DFT results

With r2SCAN+U, we obtain for CsCdMoF6 (cesium cadmium molybdenum fluoride) (space group Imma) a shortest Mo–F bond length of 2.05 Å, a shortest Cd–F bond length of 2.18 Å and a shortest Cs–F bond length of 3.11 Å.